DFT results

- bare α-Al2O3(0001), recoil ejection of Al from the surface, kick along the outward normal to the Al atom, which has 3 Al-O bonds to the surface and is outermost, 1.37 nm² cell at 0 K: r2SCAN meta-GGA mean length of its Al-O bonds to the surface (before the kick) 1.69 Å, Bader partial charge on the recoil aluminum atom before it is kicked 2.44 e, mean Bader charge ⟨q_O⟩ of its bonding partners before the recoil -1.64 e